Computed values

DD-r2SCAN predicts that the V_{O}–V_{O} complex in sapphire (aluminium oxide) (spin magnetic moments of 1 and 0 μB in charge states +1 and 0, respectively) has a transition level above valence band (+1/0) of 5.58 eV and a transition level below conduction band (+1/0) of 4.57 eV.